At the DFT-HSE06 level, beta-Y2Si2O7 (space group C2/m) shows a computed E_gap of 6.59 eV.
At the AMSET (on r²SCAN's bands) level, CdAl2O4 (space group R-3) (wavelength: 213, thickness: 1000, diameter: 30, bias: 2, gap: HSE06, bands: semilocal) shows an electron mobility in the photodiode of 54.1 cm²/(V s) and a hole drift mobility in the photodiode of 0.7 cm²/(V s).
According to r²SCAN+U, Cu2O(SeO3) (space group C2/m) has a net magnetic moment μ of 0.00 μ_B/atom. When Cu2O(SeO3) (P213) is measured, the saturation moment per atom is 0.151 μB (single crystal, 5 K, magnetometry).
According to r²SCAN+U, NiTiSi2O7 (space group P1) has a shear modulus of 84 GPa and an elastic modulus of 215 GPa.
At the DD-r²SCANH level, Li5Mg2AlP4 (space group I-42m) shows a lowest direct band-to-band transition energy minus band gap in DD-r2SCANH of 0.00 eV.
According to r²SCAN, at 300 K with vibrations, Y7ZrW4N16 (space group P-1) has a r2SCAN volume at 300 K including vibrational effects of 15.31 A^3/atom.
At the DFT-r2SCAN level, Li3Pd2Be13 (space group P-6m2) shows a net magnetic moment μ of 0.00 μ_B/atom.
At the DFT-r2SCAN level, Nb6PtPb (space group Pm-3) shows a shear modulus of 61 GPa and an elastic modulus of 164 GPa.
At the DFT-r2SCAN level, Tl2Zn3Te4 (space group C2/c) (temperature: 300) shows a lattice thermal conductivity along the most conductive direction at 300 K (BTE, r2SCAN) of 0.55 W/m-K, an average LTC at 300 K excluding isotope scattering, from r2SCAN Boltzmann transport calculations of 0.50 W/m-K, a proportion of heat-carrying phonon scattering due to four-phonon interactions in an r2SCAN BTE calculation at 300 K of 22.4 %, a Λ_50 at 300 K (phonon BTE, r2SCAN) of 24.2 nm, an a-axis lattice thermal conductivity at 300 K (r2SCAN, phonon BTE) of 0.48 W/m-K and a lattice thermal conductivity along the b axis at 300 K (BTE, r2SCAN) of 0.47 W/m-K.
At the DFT-HSE06 level, Sc4Se5S (space group C2/m) shows a net magnetic moment μ of 0.00 μ_B/atom.
According to r²SCAN+rVV10, La2CuSbSe5 (space group Pnma) has a frequency of the lowest-lying optical mode of 24 cm-1 and a max. Gamma-point phonon frequency (incl. LO/TO splitting) of 244 cm-1.
According to r²SCAN+rVV10, NiGa2S4 (space group P-3m1) has a shear modulus of 27 GPa and an elastic modulus of 68 GPa.
At the DFT-HSE06 level, AgMg2AlS4 (space group I-42m) shows a computed E_gap of 3.55 eV.
According to DFT-r2SCAN, LiMgHf (space group P4/nmm) has a transport spin polarisation P_t (negative for minority spin) of 0.00 %, an ω_p,min over all directions of 2.58 eV, a maximum plasma frequency over all directions of 3.99 eV, a resistivity–mean free path product of 22.1 10⁻¹⁶ Ω m², a ρ_0λ along the optimal transport axis of 17.9 10⁻¹⁶ Ω m² and a resistivity–mean free path product along the least favorable axis of 41.7 10⁻¹⁶ Ω m².
At the PBE0 level, RbTlEr4Ta2W4O24 (space group P2) shows a static dielectric constant κ of 20.1.
According to a learned potential, NaTa3Ir3CuSnGeSb2 (space group R3m) (pair: Ge Sn) has a minimum MLIP antisite pair formation energy (cells relaxed with the MLIP, not with DFT) of -0.05 eV and a MLIP energy of the most stable alternative ordering relative to the crystal (smallest cells, or any cell if clearly below the crystal, relaxed with the MLIP but not DFT) of -5 meV atom⁻¹.
At the full matrix elements in PBEsol, on HSE06's bands level, WMo2Se2S4 (space group P3m1) (carriers: holes) shows a hole mobility calculated with full matrix elements of 780 cm²/(V s).
At the r²SCAN+rVV10 level, AgCuZnGaSe4 (space group I-4) shows an average volume per atom of 22.7 A^3/atom.
According to r²SCAN+rVV10, MgAl38SiSb40 (space group P-42m) (remark: metallic, and in good metals electrons carry most of the heat) has a Debye average elastic wave velocity (v_m) of 2.81 km s⁻¹, a maximum sound velocity over all directions of 4.88 km s⁻¹, a minimum acoustic velocity v_min over all propagation directions of 2.15 km s⁻¹, a longitudinal acoustic impedance of the polycrystalline aggregate of 19.7 MRayl and a Cahill's glass limit of the phonon thermal conductivity at 300 K of 0.54 W/m-K.
According to DFT-r2SCAN, La2TaNbO2N4 (100) (space group P1) (remark: may be polar) has a surface energy of 1.36 J m-2.
At the r²SCAN+rVV10 level, Ag2HgGeTeSe3 (space group Cm) shows a net magnetic moment μ of 0.00 μ_B/atom.
According to DFT-r2SCAN, Li2NiSi (space group P42/mmc) has a shear modulus of 53 GPa and an elastic modulus of 133 GPa.
According to DFT-r2SCAN, TaAsP (space group C2/m) has a formation energy from the elements of -0.63 eV per atom.
According to r²SCAN0, HgSi2O5 (space group Pbcn) (remark: without LO-TO splitting) has a highest optical phonon frequency at Γ of 1315 cm-1.
At the Boltzmann equation in r²SCAN level, Ba2SiSb4 (space group Cm) (remark: without scattering by electrons; metallic, and in good metals electrons carry most of the heat; the lattice part leaves out scattering by electrons, so may be too high) shows a κ_L anisotropy (max/min) at 300 K from the r²SCAN phonon BTE of 2.42, a smallest principal value of the lattice thermal conductivity tensor at 300 K from the Boltzmann transport equation with r²SCAN of 0.99 W/m-K and a direction-averaged lattice contribution to the thermal conductivity at 300 K from Boltzmann transport theory at the r2SCAN level of 1.73 W/m-K.
At the Boltzmann equation in the hybrid HSE06, with Zn's mass set to 40 level, ZnGeN2 (space group I-42d) (temperature: 300, mass of: Zn, mass: 40.0) shows an orientationally averaged κ_ph at T = 300 K from the BTE with HSE06 force constants and an artificial mass for one element of 78.98 W/m-K, a phonon thermal conductivity κ_ph in the best heat-conducting direction at 300 K from HSE06 Boltzmann transport, with the mass of one atomic species altered of 88.78 W/m-K, a lattice thermal conductivity along the least conductive direction at 300 K (BTE, HSE06, atomic mass of one element changed) of 74.08 W/m-K, a κ_L,max/κ_L,min at 300 K (HSE06 phonon BTE, mass of one element altered) of 1.20, a directionally averaged lattice thermal conductivity of the isotopically pure crystal at 300 K from the Boltzmann transport equation using HSE06, with an altered atomic mass for one element of 86.80 W/m-K and a mean relative phonon linewidth at 300 K (BTE, HSE06, one element's mass changed) of 0.62 %.
At the AMSET without the carriers' screening of phonons (r²SCAN's bands fitted to HSE06's, with spin-orbit coupling) level, PbCuScS3 (space group Cmcm) (temperature: 900, bands: hse06, carriers: electrons, doping: 19) shows an electron mobility at 900 K (AMSET) of 2 cm²/(V s), an AMSET-calculated n-type mobility at 900 K along the axis with the second-highest mobility of 2 cm²/(V s), a POP share of the total electron scattering rate at 900 K (pure crystal) of 97 %, a polar optical phonon scattering rate of electrons in the pure crystal at 900 K of 668.3 per ps, an electron mobility at n = 10¹⁹ cm⁻³ and 900 K (AMSET) of 2 cm²/(V s) and a σ (AMSET, n_e = 10¹⁹ cm⁻³, T = 900 K) of 3 S/cm.
At the Boltzmann equation in PET-MAD, on a structure that the potential relaxed and DFT didn't level, Be7SiN6 (space group P-4m2) (temperature: 300) shows a mean phonon thermal conductivity κ_ph at 300 K from the Peierls-Boltzmann equation with a learned interatomic potential of 28.42 W/m-K, a lattice thermal conductivity along the most conductive direction at 300 K from the Boltzmann transport equation with a machine-learned potential of 36.91 W/m-K, a κ_L along the lowest-κ direction at 300 K (MLIP, BTE) of 11.44 W/m-K, a ratio of maximum to minimum directional lattice thermal conductivity at 300 K from the Boltzmann transport equation with a machine learning interatomic potential of 3.23, a mean lattice contribution to the thermal conductivity at 300 K with all elements monoisotopic (Boltzmann equation, machine-learnt potential) of 28.54 W/m-K and an average phonon linewidth-to-frequency ratio at 300 K from the Boltzmann transport equation with a machine-learned interatomic potential of 1.10 %.
According to Boltzmann equation in PET-MAD, on a structure that the potential relaxed and DFT didn't, with Ba's mass set to 87.6, KBaGeNbO6 (space group F-43m) (temperature: 300, mass of: Ba, mass: 87.6) has a relative coherence contribution to the lattice thermal conductivity at 300 K (BTE, machine-learned potential, mass of one element modified) of 7.00 %, a relative contribution of four-phonon processes to the scattering of heat-carrying modes at 300 K, from the Boltzmann transport equation with a machine-learned potential and one element's atomic mass modified of 4.0 %, a phonon MFP at 50% κ_L accumulation at 300 K from the MLIP-based BTE with the atomic mass of one element modified of 16.4 nm, an a-axis lattice thermal conductivity at 300 K (BTE, machine-learned potential, atomic mass of one element modified) of 10.01 W/m-K, a MLIP-based phonon thermal conductivity in the b direction at 300 K from Boltzmann transport theory with one element's mass artificially altered of 10.01 W/m-K and a c-axis lattice thermal conductivity κ_l at T = 300 K from Boltzmann transport with a machine-learning force field (MLFF) and a modified mass for one atomic species of 10.01 W/m-K.
According to PBE0, BaSr7Ga4Nb4O24 (space group P3m1) has an average volume per atom of 12.6 A^3/atom.
According to DFT-r2SCAN, Nb5MoGeSb (space group Pmm2) has a formation energy from the elements of -0.33 eV per atom.
According to DFT-r2SCAN, La3YGa4O12 (space group R3c) has a calculated density of 6.97 g/cm3, a decomposition energy ΔE_d (compound minus competing phases) of 37 meV atom⁻¹ and an E_coh of 6.02 eV per atom.